When a neutral B vacancy in BAs (I-4m2) (under -0.8% of biaxial strain in the (001) plane, 32-atom cell) is calculated with PBEsol (remark: doubtful: the moment doesn't fit the electron count, so bands are partly filled on this k-mesh), the total spin moment m_s of the cell is 1.343 μ_B and the maximum local spin moment is 0.112 μ_B. When a neutral In vacancy (site 1 of 2) in InGaAlN3 (Cm) (24-atom cell) is calculated with PBE, the total spin moment m_s of the cell is 3 μ_B and the maximum local spin moment is 0.563 μ_B. We ran PBEsol on a N substitutional on O (site 2 of 3) in ordered Ba0.5Sr0.5HfO3 (Cmmm) (8.33% N) and found that its total spin moment m_s of the cell is 0.999 μ_B and its maximum local spin moment is 0.474 μ_B. We ran TPSS on a K substitutional on Ba in BaMn2Sb2 (I4/mmm) (1 in 5) (remark: doubtful) and found that its total spin moment m_s of the cell is 0.004 μ_B and its maximum local spin moment is 3.567 μ_B. We ran PBEsol on the neutral K self-interstitial in K2AlF5 (P4/mmm) (32-atom cell) (remark: doubtful) and found that its total spin moment m_s of the cell is 0.111 μ_B and its maximum local spin moment is 0.001 μ_B. When a Cd substitutional on Tl in KTlCr2F6 (Fm-3m) (1 in 4) is calculated with PBEsol, the total spin moment m_s of the cell is 31 μ_B and the maximum local spin moment is 3.106 μ_B. When the neutral F self-interstitial in inverse perovskite LiBaF3 (40-atom cell) is calculated with r2SCAN, the total spin moment m_s of the cell is 1 μ_B and the maximum local spin moment is 0.444 μ_B. We ran PBE+D3 on a Cd substitutional on Al in AlN (F-43m) (1 in 27) and found that its total spin moment m_s of the cell is 0.998 μ_B and its maximum local spin moment is 0.117 μ_B. We ran PBEsol on a neutral Ni vacancy (site 1 of 2) in SbNi2AlO6 (R3) (40-atom cell) and found that its total spin moment m_s of the cell is 0.000 μ_B and its maximum local spin moment is 1.517 μ_B. When a neutral Li interstitial in ScYSi2O7 (C2) (33-atom cell) is calculated with r²SCAN+D3(BJ), the total spin moment m_s of the cell is 1 μ_B and the maximum local spin moment is 0.357 μ_B. When a N substitutional on O in periclase (MgO) (1 in 16) is calculated with PBEsol, the total spin moment m_s of the cell is 0.999 μ_B and the maximum local spin moment is 0.436 μ_B. We ran LDA on a Ta substitutional on Mo in CaMoO4 (I4_1/a) (25% Ta) and found that its total spin moment m_s of the cell is 1 μ_B and its maximum local spin moment is 0.115 μ_B. We ran revPBE+D3 on an As substitutional on Se in a sheet of GeSSe (1 in 12) (remark: doubtful) and found that its total spin moment m_s of the cell is 0.346 μ_B and its maximum local spin moment is 0.056 μ_B. We ran PBE on N substituting for O (next to 1 Al, 1 Cd and 2 In) in CdInAlO4 (Imma) (1 in 16) and found that its total spin moment m_s of the cell is 0.999 μ_B and its maximum local spin moment is 0.408 μ_B. When N substituting for O (site 3 of 4) in LiScBi2O7 (C2) (4.76% N) is calculated with PBE, the total spin moment m_s of the cell is 1.002 μ_B and the maximum local spin moment is 0.674 μ_B. When a neutral O vacancy in scheelite LuVO4 (24-atom cell) is calculated with rSCAN, the total spin moment m_s of the cell is 2 μ_B and the maximum local spin moment is 1.485 μ_B. When a vanadium substitutional on W in Li2WO4 (Fd-3m) (1 in 4) is calculated with PBE+U, the total spin moment m_s of the cell is 1 μ_B and the maximum local spin moment is 0.214 μ_B. We ran WC on a neutral In vacancy (site 3 of 4) in In4GaAlN6 (P3m1) (36-atom cell) (remark: doubtful: the moment doesn't fit the electron count, so bands are partly filled on this k-mesh) and found that its total spin moment m_s of the cell is 2.794 μ_B and its maximum local spin moment is 0.247 μ_B. When F substituting for O (1-fold site) in grattarolaite (Fe3PO7) (R3m) (1 in 21) is calculated with PBEsol (remark: not the ground state), the total spin moment m_s of the cell is 44 μ_B and the maximum local spin moment is 4.013 μ_B. We ran PBE+D3(BJ) on a neutral Mo vacancy in ordered W0.5Mo0.5SSe (P-6m2) (24-atom cell) (remark: doubtful: the moment doesn't fit the electron count, so bands are partly filled on this k-mesh) and found that its total spin moment m_s of the cell is 1.806 μ_B and its maximum local spin moment is 0.261 μ_B. When a neutral Ga vacancy in Ga2Al2GeO8 (C2/m) (26-atom cell) is calculated with PBEsol, the total spin moment m_s of the cell is 3 μ_B and the maximum local spin moment is 0.558 μ_B. When an As substitutional on S in marcasite FeS2 (Pnnm) (1 in 16) is calculated with r2SCAN, the total spin moment m_s of the cell is 0.970 μ_B and the maximum local spin moment is 0.306 μ_B. We ran PBEsol on a neutral Mg vacancy (4-fold site) in Mg2Ti3O8 (P6_3mc) (26-atom cell) and found that its total spin moment m_s of the cell is 2 μ_B and its maximum local spin moment is 0.556 μ_B. When a N substitutional on O in calcite-type ScBO3 (8.33% N) is calculated with PBE, the total spin moment m_s of the cell is 0.999 μ_B and the maximum local spin moment is 0.530 μ_B.